Calculated properties

optB86b-vdW gives a (10-10) slab of trigonal CaSr2O3 in P-3m1 (9.2 Å thick film) a theoretical E_gap of 0.85 eV.